formula & system & theory & remark & energy of the final state relative to the neutral passivated site alone and a hole at the valence edge of In0.5Ga0.5As [eV] \\
\hline
Ga DB (As_2O back-bonded) near Al₂O₃/In₀.₅Ga₀.₅As(001) with cation termination & 0.5 Å into the In0.5Ga0.5As from interface 1, the upper cation-terminated (001) face of In0.5Ga0.5As against Al2O3, total charge +1, reaction: Ga-H → bare Ga + H in a nearby bond & HSE06 & one path at one site in one model; the bonds that change differ from those named; not checked against measurements & 0.55 \\